amorphous Al2O3 with 7.2 OH per nm², reaction SiPh(OMe)3 → SiPh(OMe)2* + OMe* (with one of the surface's OH pulled off it and onto the Si, so that the unit has no bond to the surface; SiPh(OMe)3 = trimethoxy(phenyl)silane), 2.22 nm² cell / r²SCAN+rVV10 (remark: a product has no bond to the surface, and might desorb; one patch of a glass that a learned potential made; the slab has a lower form) / length of the Si-O bond created by the reaction, measured in the product: 1.64 angstrom / length of the O-Al bond created by the reaction, measured in the product: 1.74 angstrom
amorphous HfO2 with 6.7 OH per nm², reaction O-H* + SiH3(nBu) → O-SiH2(nBu)* + H2 (SiH3(nBu) = butylsilane), 1.19 nm² cell / r²SCAN+rVV10 (remark: one patch of a glass that a learned potential made) / length of the Si-O bond created by the reaction, measured in the product: 1.62 angstrom